In(0 0 1) (Im-3m), film 5.6 angstroms in thickness
functional: PBE
remark: doubtful: the k-mesh, or the interpolation on it, may be too coarse
average DOS within approximately ±0.2 eV of the Fermi level: 0.575 states/eV per atom